GGA-PBEsol predicts that rhombohedral nickel germanide [R-3m, No. 166] has a density of states within about 0.2 eV of the Fermi energy of 0.664 states/eV per atom and a mean magnitude of the group velocity on the Fermi surface of 4.269 10⁵ m/s. PW91 gives a (001) film of NiSi (about 8 Å thick, with Pd for the outermost Ni) a density of states within about 0.2 eV of the Fermi energy of 0.414 states/eV per atom. GGA-PBE predicts that monoclinic FeNiB2 [P21/m, No. 11] has a density of states within about 0.2 eV of the Fermi energy of 0.419 states/eV per atom. r2SCAN+rVV10 gives the (101) surface of RuNiSi4 [P4/mmm] (9.5 Å film) a density of states within about 0.2 eV of the Fermi energy of 0.474 states/eV per atom. WC predicts that the (010) surface of Ti3CoPd2Ge3 [Amm2] (5.7 Å film) has a density of states within about 0.2 eV of the Fermi energy of 0.935 states/eV per atom. r²SCAN gives the tetragonal dimanganese antimonide(100) surface [P4/nmm, No. 129] (7.7 Å thick film) (remark: not the ground state; doubtful: the cells may differ in a second way, such as a distortion that only some of them made, so their differences needn't come from the stated change) a density of states within about 0.2 eV of the Fermi energy of 0.595 states/eV per atom, a spin polarization near the Fermi level of -19.35 % and a largest atomic spin magnetic moment of 3.808 μ_B. DFT-LDA gives the orthorhombic ZrTiSi2(100) surface [Pmn21, No. 31] (7.5 Å thick film) a density of states within about 0.2 eV of the Fermi energy of 0.605 states/eV per atom. GGA-PBE predicts that tetragonal LiAg [I41/amd, No. 141] has a density of states within about 0.2 eV of the Fermi energy of 0.332 states/eV per atom and a mean magnitude of the group velocity on the Fermi surface of 8.574 10⁵ m/s. GGA-PBE gives TiTaAl4 [Amm2] a density of states within about 0.2 eV of the Fermi energy of 0.416 states/eV per atom. WC predicts that the trigonal WVN2(10-10) surface [P-3m1, No. 164] (4.9 Å thick film) has a density of states within about 0.2 eV of the Fermi energy of 0.618 states/eV per atom. GGA-PBE gives the trigonal diniobium carbide(11-20) surface [P-3m1, No. 164] (6.3 Å thick film) a density of states within about 0.2 eV of the Fermi energy of 0.876 states/eV per atom. PBE+D3(BJ) predicts that dhcp aluminum [P63/mmc, No. 194] has a density of states within about 0.2 eV of the Fermi energy of 0.393 states/eV per atom and a mean magnitude of the group velocity on the Fermi surface of 12.97 10⁵ m/s.